Simulation summary

compound; symmetry; system; theory; theoretical direct band gap [eV]
Sr2SbBr; I41/amd; (101)-oriented surface, 17.5 Å thick; HSE06; 1.860